Simulation summary

crystal, space group, functional, vL (polycrystal) [km/s], shear sound speed (polycrystalline) [km/s], Debye temperature from elastic constants [K]
orthorhombic Au4SnIn, Cmmm, GGA-PBEsol, 3.069, 1.163, 147.0
orthorhombic MgIn2Sc3Cu6, Immm, GGA-PBEsol, 4.947, 2.639, 350.4
monoclinic Sr2AgIn3, Cm, GGA-PBEsol, 3.461, 1.948, 213.6
cubic ZrNbW4, F-43m, PET-OMAD-S (machine-learned potential), 4.840, 2.401, 308.3
cubic ScHfIrAg, F-43m, MACE-MPA-0 (machine-learned potential), 4.027, 1.795, 228.5
monoclinic Ag4TiTe2S2, C2, GGA-PBEsol, 3.515, 1.654, 191.5
tetragonal BaSr2CaPd, P4/mmm, GGA-PBEsol, 3.167, 1.753, 167.8
cubic HfTi3CN3, Pm-3m, PET-OMAD-S (machine-learned potential), 7.816, 4.650, 710.6
NaCdP, F-43m, PET-MAD-S 1.6 (machine-learned potential), 4.576, 2.687, 318.9
orthorhombic RhCuAg4, Pmmm, GGA-PBEsol, 4.298, 1.960, 265.2
cubic Mo7Ir, Pm-3, PET-MAD-S 1.6 (machine-learned potential), 5.485, 2.926, 389.9
monoclinic Ba5SrSe2Te4, C2/m, GGA-PBEsol, 3.438, 1.954, 191.3
monoclinic AgAuGa2Se4, P2/m, GGA-PBEsol, 1.661, 0.924, 99.29
Ga4AsP3, Cm, GGA-PBEsol, 5.731, 3.339, 401.7
cubic CdRhPdZn, F-43m, PET-MAD-S 1.6 (machine-learned potential), 4.439, 2.171, 293.9
monoclinic Ca4Sn2Se5S, C2, GGA-PBEsol, 4.610, 2.627, 295.6
triclinic InCdBiBr5Cl, P1, GGA-PBEsol, 2.228, 1.065, 109.8
cubic ScCu4Ga, F-43m, HSE, 5.195, 2.881, 396.8
KRbLaYTeS3, Pm, HISS, 4.127, 2.376, 250.5
orthorhombic La2NiGe3, Pmm2, GGA-PBEsol, 4.690, 2.708, 321.8
ScAl4Sb2P3, P1, GGA-PBEsol, 5.299, 2.566, 296.2
orthorhombic InGa2BP3Sb, Amm2, PET-OMat-S (machine-learned potential), 5.238, 3.035, 360.2
orthorhombic ordered Sn0.4Si0.5Ge0.1, Imm2, SevenNet-l3i5 (machine-learned potential), 4.643, 2.435, 272.8
Mo2InGaO6, Pm, GGA-PBEsol, 4.573, 2.267, 322.7
cubic CdZnAl4O8, F-43m, PET-OMAD-S (machine-learned potential), 7.841, 4.102, 633.3
cubic MgNi3Sc4, Im-3m, r²SCAN, 5.893, 3.312, 426.7
monoclinic AlGe3C3N, Pm, GGA-PBEsol, 8.395, 5.135, 744.7
cubic VRhSn, F-43m, PET-OMAD-S (machine-learned potential), 5.082, 2.376, 304.8
Mg2Hg2RhNi, C2, r²SCAN, 4.067, 2.205, 272.7
hexagonal Ba2Ga3Si, P6/mmm, GGA-PBEsol, 4.266, 2.651, 290.9
cubic MgRhSb, F-43m, PET-OMat-S (machine-learned potential), 4.463, 2.199, 269.2
monoclinic Sn3CSi6, Cm, GGA-PBEsol, 5.984, 3.466, 411.7